Formula & Space group & Case & Theory & Remark & Result \\
\hline
La$_{6}$Mg$_{22}$Al & Fm-3m & - & RPBE & - & RPBE-calculated hydrogen adsorption energy ΔE_H* -0.84 eV \\
Zr7In3N2 & Cmmm & (010) surface & r²SCAN & - & surface formation energy 1.1 J m⁻² \\
YNi$_{5}$B$_{2}$ & Immm & - & r²SCAN & - & formation energy from the elements -0.4 eV/atom \\
NbRhP & Pnma & interstitial fluorine atom (F$_{i}$) & r²SCAN & - & binding energy of a single interstitial F atom -0.23 eV; relaxation volume of one F interstitial 14.2 Å^3; net cell magnetic moment change ΔM for one added F atom 0.00 μB \\
HfNbSn & I4/mmm & - & r2SCAN, harmonic & - & lowest optical phonon frequency ω$_{opt}$(Γ) in r2SCAN (< 0 if imaginary) 69 cm⁻¹; r2SCAN maximum zone-center phonon frequency without the nonanalytic correction 244 cm⁻¹; lowest cell-doubling phonon frequency (r2SCAN, negative if imaginary) -42 cm⁻¹; r²SCAN minimum phonon frequency (negative if imaginary, otherwise set to 0) -42 cm⁻¹; max. phonon freq. (r2SCAN) 252 cm⁻¹ \\
Gd7MnSc8O16 & R-3m & - & r²SCAN & - & shear modulus of elasticity 52 GPa; elastic modulus 136 GPa \\
CaY$_{2}$O$_{4}$ & Fd-3m & calcium vacancy (V$_{Ca}$) & the study of a defect (r2SCAN, against HSE06's band edges, with one trapped carrier's self-interaction removed) & - & ΔE$_{f}$ of the defect at midgap under optimal growth conditions for its formation 1.82 eV \\
(110)-oriented NiOsSb$_{4}$ surface & C2/m & alternate slab termination, spin-restricted & r2SCAN+rVV10 & - & workfunction 4.8 eV \\
PbSb2Te4 & R-3m & - & r2SCAN+rVV10 & - & calculated energy band gap 0.5 eV \\
Sm2Te3 & Pnma & - & r2SCAN+rVV10 & 4f moments left out & net spin moment 0.0 μB/atom \\
(10-10)-oriented MgTi$_{2}$Ir$_{3}$ surface & P-3m1 & - & r²SCAN & - & surface formation energy 2.0 J m⁻² \\
NbRh & P2/m & (11-1) surface & r²SCAN & - & workfunction 4.2 eV \\